Simulation summary

| crystal | case | theory | remark | substitution energy (F taken from gaseous HF minus ½ H2, Si returned to solid Si) [eV] | segregation energy (from the like site 5.1 Å deep, negative if this site is favored) [eV] |
|---|---|---|---|---|---|
| F substituting for one Si atom in the outermost atomic layer of Si-terminated PtSi(011) | cell edges b₀ < a₀ < c₀, F sits off the site in the optimized structure | rev-vdW-DF2 | this method missed its lab check on pure metals; metastable, as the impurity lies over 1 eV lower away from the site | 0.95 | -1.46 |